With PBEsol ΔSCF on r2SCAN+rVV10 geometries, we obtain for a surface Hf atom (bonded to 6 O, and to N of the adsorbate; 1.1 Å below the adsorbate-free surface's top heavy atom) beside intact adsorbed N2H4 on OH-terminated m-HfO2(001) (7.6 bridging OH nm⁻²) (surface coverage 0.95 nm⁻²) (remark: its lab check passed, but had no case like this; less sure for a transition metal in a compound) a core-level Hf 4f7/2 binding-energy shift (relative to the substrate's own line) of -0.01 eV.